Simulation summary

According to RPBE on rescaled r²SCAN geometries, B at a vacancy trap site in Mo [Im-3m, No. 229] (B next to 13 Mo) (remark: not checked against measurements) has a binding energy of interstitial boron to the vacancy excluding ZPE (positive for attraction) of 2.35 eV and a trapping energy of interstitial boron at the vacancy (positive if trapping is favourable, including r2SCAN zero-point energy) of 2.44 eV.
At the PBEsol on rescaled r²SCAN geometries level, boron trapped by the aluminum vacancy in RuAl [Pm-3m, No. 221] (B next to 8 Ru and 6 Al) (remark: not checked against measurements; the lone vacancy reconstructs, with one Ru atom moved from its own site to a site of Al) shows a binding energy of interstitial boron to the vacancy excluding ZPE (positive for attraction) of 2.76 eV and a trapping energy of interstitial boron at the vacancy (positive if trapping is favourable, including r2SCAN zero-point energy) of 2.85 eV.
At the PBEsol on rescaled r²SCAN geometries level, boron trapped by the nickel vacancy in NiAl [Pm-3m, No. 221] (B next to 8 Al and 6 Ni) (remark: not checked against measurements) shows a binding energy of interstitial boron to the vacancy excluding ZPE (positive for attraction) of 1.26 eV and a trapping energy of interstitial boron at the vacancy (positive if trapping is favourable, including r2SCAN zero-point energy) of 1.34 eV.
According to r²SCAN+rVV10 on rescaled r²SCAN geometries, boron trapped by the scandium vacancy in Al3Sc [Pm-3m, No. 221] (B next to 4 Al and 1 Sc) (remark: not checked against measurements; a site further from the vacancy may bind it more) has a binding energy of interstitial boron to the vacancy excluding ZPE (positive for attraction) of 0.03 eV and a trapping energy of interstitial boron at the vacancy (positive if trapping is favourable, including r2SCAN zero-point energy) of 0.06 eV.